compound, space group, system, theory, remark, result
Pd7Cu5(100) surface, "C2/m, monoclinic", 7.2 Å thick layer, HSE12s, "doubtful: the cells may differ in a second way, such as a distortion that only some of them made, so their differences needn't come from the stated change", E_vac − E_F 4.78 eV
Fr3RbAg4, "Pmmm, orthorhombic", -, PET-MAD-S 1.6 (machine-learned potential), -, volume 44.0 Å³/atom
6H-silicon carbide, -, "Mo_Si (site 3 of 3), 1/24 substitution", r²SCAN+rVV10, -, substitution energy 4.06 eV
TaWCo9Cu, "R3m, rhombohedral", "Nb_Ta, 1/4 substitution", SevenNet-l3i5 (machine-learned potential), -, substitution energy 0.34 eV